According to Stillinger-Weber (force field), ordered CdS0.4Se0.6 in R3m (+1% (0001) biaxial strain) has a strain energy per atom of 2.004 meV atom⁻¹ and a mean in-plane stress σ_∥ (positive = tensile) of 1.193 GPa.

At the PET-OMat-S (machine-learned potential) level, Ti3Fe2Ni in P4/mmm shows a highest Γ-point phonon frequency of the simulation cell of 311.5 1/cm.

According to r2SCAN+rVV10, W4SeS3Te4 in Pm has a direction-averaged hole mass m_h (harmonic mean) of 0.760 m₀, a highest Γ-point phonon frequency of the simulation cell of 397.4 1/cm and a mixing enthalpy with respect to R3m WSTe and R3m WSeTe of -0.656 meV atom⁻¹.

According to SevenNet-l3i5 (machine-learned potential), SnPbC2Si8 in P1 has a θ_D from the mean sound velocity of 304.8 K.